First-principles data

Q: What does r²SCAN+rVV10 give for Ca₈Bi₅Te (I4̄) (remark: 35% if the elements aren't told apart)?
A: The percentage of total facet area from the dominant form in the equilibrium morphology is 15 %.

Q: What does r²SCAN+rVV10 give for Ta₃Nb₂Re (Cmmm) (remark: 65% if the elements aren't told apart)?
A: The percentage of total facet area from the dominant form in the equilibrium morphology is 40 %.